DFT results

Compound	Space group	System	Functional	Remark	Energy of formation [eV]
orthorhombic CuYBaS$_3$	Cmcm, no. 63	neutral Ba vacancy (V$_{\mathrm{Ba}}$), Ba-rich	r2SCAN	-	6.04
cubic TiZrBa$_2$O$_6$	Fm$\bar{3}$m, no. 225	neutral Ba vacancy (V$_{\mathrm{Ba}}$), Ba-rich	r2SCAN	-	9.53
Cd2GeSiAs4	I-4	neutral Ge vacancy, Ge-rich	r2SCAN+rVV10	ends as As on Ge's site beside a vacancy of As	2.10
Cd2Sn2SbAs3	C2	neutral As vacancy, site 2b at 0 0.24 0.5, As-rich	r2SCAN+rVV10	-	1.64
cubic Cd$_8$Te$_7$Se	F$\bar{4}$3m, no. 216	neutral Cd vacancy (V$_{\mathrm{Cd}}$), in the cadmium-rich limit, 16e position at fractional coordinates 0.13, 0.13, 0.13	r2SCAN+rVV10	-	2.77
Ba3Al4O9	P-1	neutral Al vacancy, site 2i at 0.43 0.82 0.91, Al-rich	r2SCAN	-	11.30
orthorhombic Ta$_2$O$_5$	Pbam, no. 55	neutral O vacancy (V$_{\mathrm{O}}$), Wyckoff position 2a at (0, 0, 0), O-rich limit	r2SCAN	Another defect let the crystal relax to a form that is 4 meV per atom lower, so the crystal is unstable at 0 K, and these numbers are for the undistorted form	6.42
2H-CuYO$_2$	P6$_3$/mmc, no. 194	neutral Cu vacancy (V$_{\mathrm{Cu}}$), Cu-rich	r2SCAN	-	1.65
Sr2ZrIrO6	I4/m	neutral Sr vacancy, Sr-rich	r2SCAN	-	6.13
CdSiP$_2$ chalcopyrite	-	neutral Si vacancy (V$_{\mathrm{Si}}$), Si-rich	r2SCAN	ends as P on Si's site beside a vacancy of P	2.79
monoclinic Rb$_3$BAs$_2$	C2/c, no. 15	neutral As vacancy (V$_{\mathrm{As}}$), As-rich	r2SCAN+rVV10	-	3.67
hexagonal In$_4$Se$_3$S	P6$_3$mc, no. 186	neutral Se vacancy (V$_{\mathrm{Se}}$), Wyckoff 2b, x = 1/3, y = 2/3, z = 0.96, under selenium-rich conditions	r2SCAN+rVV10	-	2.46
orthorhombic In$_4$Pd$_2$Y$_5$	Pbam, no. 55	neutral In vacancy (V$_{\mathrm{In}}$), 4h site at (0.21, 0.57, 0.5), In-rich conditions	r2SCAN	ends as Pd on In's site beside a vacancy of Pd	2.02
hexagonal NiLaP	P6$_3$/mmc, no. 194	neutral Ni vacancy (V$_{\mathrm{Ni}}$), Ni-rich	r2SCAN	-	0.68
rhombohedral Sr$_7$ZrB$_6$O$_{18}$	R$\bar{3}$, no. 148	neutral O vacancy (V$_{\mathrm{O}}$), 18f site at (0.05, 0.87, 0.16), O-rich conditions	r2SCAN	-	6.44
trigonal Ge$_2$As$_2$Te$_5$	P$\bar{3}$m1, no. 164	neutral As vacancy (V$_{\mathrm{As}}$), As-rich	r2SCAN+rVV10	Another defect let the crystal relax to a form that is 4 meV per atom lower, so the crystal is unstable at 0 K, and these numbers are for the undistorted form	-0.05
monoclinic Au$_2$PtSc$_8$	C2/m, no. 12	neutral Pt vacancy (V$_{\mathrm{Pt}}$), Pt-rich	r2SCAN	-	4.06
trigonal Ti$_3$O	P$\bar{3}$1c, no. 163	neutral Ti vacancy (V$_{\mathrm{Ti}}$), Ti-rich	r2SCAN	-	2.98
orthorhombic GaPt$_5$Mg$_2$	Pbam, no. 55	neutral Mg vacancy (V$_{\mathrm{Mg}}$), Mg-rich	r2SCAN	-	3.21
tetragonal SnMgAg$_2$S$_4$	P$\bar{4}$2m, no. 111	neutral Mg vacancy (V$_{\mathrm{Mg}}$), Mg-rich	r2SCAN	-	4.88
triclinic CrCa$_2$N$_3$	P$\bar{1}$, no. 2	neutral N vacancy (V$_{\mathrm{N}}$), 2i site at (0.31, 0.9, 0.49), N-rich conditions	r2SCAN	-	2.74
WRh3	P63/mmc	neutral W vacancy, W-rich	r2SCAN	-	2.44
tetragonal Be$_5$Te$_3$Se$_2$	I$\bar{4}$m2, no. 119	neutral Te vacancy (V$_{\mathrm{Te}}$), 2c position, (x, y, z) = (0, 0.5, 0.25), tellurium-rich environment	r2SCAN	-	4.47
monoclinic C$_{14}$H$_{20}$Br$_3$IN$_2$	C2/c, no. 15	neutral H vacancy (V$_{\mathrm{H}}$), 8f site at (0.08, 0.14, 0.57), H-rich conditions	r2SCAN+rVV10	-	1.71
orthorhombic In$_2$Ca$_3$As$_4$	Pnnm, no. 58	neutral In vacancy (V$_{\mathrm{In}}$), In-rich	r2SCAN+rVV10	-	2.79
orthorhombic Zn$_4$CdTe$_4$S	Imm2, no. 44	neutral Te vacancy (V$_{\mathrm{Te}}$), tellurium-rich environment, lattice site 4d at (x, y, z) = (0, 0.1, 0.3)	r2SCAN+rVV10	-	3.15
hexagonal Ru$_7$W	P$\bar{6}$m2, no. 187	neutral Ru vacancy (V$_{\mathrm{Ru}}$), under Ru-rich conditions, 3j site with fractional coordinates 0.5, 0.5, 0	r2SCAN	-	2.87
tetragonal AgPd$_5$P	P4/mmm, no. 123	neutral P vacancy (V$_{\mathrm{P}}$), P-rich	r2SCAN	-	3.29
AgCuGa2O4	P-6m2	neutral Ag vacancy, Ag-rich	r2SCAN	-	0.23
tetragonal perovskite TiBaO$_3$	-	neutral Ti vacancy (V$_{\mathrm{Ti}}$), Ti-rich	r2SCAN	-	13.54
SrS	Pm-3m	neutral S vacancy, S-rich	r2SCAN	-	4.79
tetragonal PtMn$_2$Ti	P4/mmm, no. 123	neutral Pt vacancy (V$_{\mathrm{Pt}}$), Pt-rich	r2SCAN	-	4.03